monoclinic PbAl2TiO6(0 0 1) surface [C2/c], 5.5-Å-thick slab by HSEsol+SOC (remark: doubtful: it includes the strain energy of another functional's geometry) -> surface energy 0.83 J/m2
tetragonal InAl4Sb5(1 0 0) surface [I-4], 14.8-Å-thick slab by DFT (PBEsol) -> surface energy 0.85 J/m2
monoclinic Ga3AlBAs5(0 1 0) surface [Cm], 5.8-Å-thick slab by HSE06 hybrid DFT -> surface energy 0.74 J/m2
monoclinic ZnSnPSb(0 1 0) surface [Cc], 12.7-Å-thick slab by DFT (PBEsol) -> surface energy 0.61 J/m2